{"formula": "ZrScLi2Sb8O15N", "sg": "C2", "xc": "r2SCAN+rVV10", "ΔE_f [eV per atom]": -1.87}
{"formula": "Li2Cu4TaVS8", "sg": "P-42m", "case": "(101) surface", "xc": "r2SCAN", "remark": "may be polar", "specific surface energy [J m-2]": 0.59}
{"formula": "Ti4Ni15O24", "sg": "P-3m1", "xc": "r2SCAN+U, at 300 K with vibrations", "vibrationally corrected r²SCAN+U equilibrium volume at 300 K [Å^3/atom]": 10.20}
{"formula": "W6ThS8", "sg": "R-3", "xc": "r2SCAN", "theoretical density [g/cm³]": 9.58, "energy relative to the most stable decomposition products [meV atom⁻¹]": 147, "atomisation energy per atom [eV per atom]": 6.02}
{"formula": "BeSi3B21As3", "sg": "P1", "xc": "r2SCAN+rVV10", "theoretical density [g/cm³]": 3.22, "energy relative to the most stable decomposition products [meV atom⁻¹]": 61, "atomisation energy per atom [eV per atom]": 5.82}
{"formula": "YSc3O6", "sg": "Ia-3", "xc": "HSE06", "volume [Å^3/atom]": 12.6}
{"formula": "Zn2GeTe4", "sg": "I-4", "xc": "r2SCAN+rVV10", "magnetic moment [μB/atom]": 0.00}
{"formula": "TmBO3", "sg": "C2/c", "case": "(010)-oriented surface", "xc": "r2SCAN", "specific surface energy [J m-2]": 0.97}
{"formula": "SnLi3Sb3Te7", "sg": "R3", "xc": "HSE06", "calculated minimum direct band gap [eV]": 0.99}
{"formula": "CuLu3O6", "sg": "P-1", "xc": "r2SCAN+U", "shear modulus of elasticity [GPa]": 76, "Young's modulus of elasticity [GPa]": 197}
{"formula": "LiCdIn2", "sg": "P4/mmm", "case": "(212) surface", "xc": "r2SCAN", "specific surface energy [J m-2]": 0.52}
{"formula": "Ga2Zn2O5", "sg": "R3m", "xc": "r2SCAN", "B_0 [GPa]": 184}